First-principles data

Mg2Ti3Ag in P4/mmm | r²SCAN (remark: doubtful) | density of states within about 0.2 eV of the Fermi level 0.599 states/eV per atom | spin polarisation near the Fermi level 4.39 % | largest spin moment on one atom 1.224 μB | Drude plasma energy (mean over directions) 2.858 eV | Drude plasma energy (in the basal plane) 3.317 eV | Drude plasma energy (along c) 1.585 eV
Zn6SeS5 in P-62m | LDA | formation energy -0.71 eV/atom
BeCd3Se4 in I-42m | evGW0@PBEsol | calculated band gap 1.90 eV
Ca2Ir2GaSi in P4mm | HSE06 | density of states within about 0.2 eV of the Fermi level 0.369 states/eV per atom
Li2HgGeTe4 in I-42m | GGA-PBEsol | lowest optical phonon at the zone centre (negative if imaginary) 29.33 cm⁻¹
In2Al4N3As3 in P3m1 | vdW-DF2 | density of states within about 0.4 eV of the Fermi level 0.114 states/eV per atom
ordered Al0.75Ga0.25O in P1, -2.4% [001] uniaxial strain | HSE06 | calculated smallest direct gap 3.744 eV
ordered Ba2Sb0.5P0.5 in Cmcm | HSE06 | calculated band gap 0.00 eV
Ba2Ga2TaNbO10 in P-1, (001) biaxial strain, ε = +2.4% | LDA | calculated band gap 3.02 eV
Zr4WCr in P4/mmm | SCAN+rVV10 | magnetic moment 0.48 μB/atom
Ge7STe6 in R-3m | GGA-PBEsol | volume 24.7 Å³/atom
RuCuBi2O6 in R3 | SevenNet-l3i5 (machine-learned potential) (remark: not the ground state) | volume 13.6 Å³/atom
K2GaF5 in P4/mmm | r²SCAN | lowest optical phonon at the zone centre (negative if imaginary) 75.25 cm⁻¹ | mean electronic relative permittivity 1.879 | long-wavelength refractive index (mean over directions) 1.371 | birefringence (extraordinary less ordinary index) 0.026
FePd2Cu in P4/mmm, -1.5% uniaxial strain along [001] | PBEsol+DMFT | largest lasting moment of a d shell in the paramagnet 2.884 μB | largest instantaneous moment of a d shell 3.006 μB
ordered Sn2.5Si1.5Pb in R3m, in the unit cell of Sn5Ge2Si3 | HSE06 | calculated band gap 0.00 eV
Li3MoO3F3 in R3 | HSE06 | calculated band gap 5.76 eV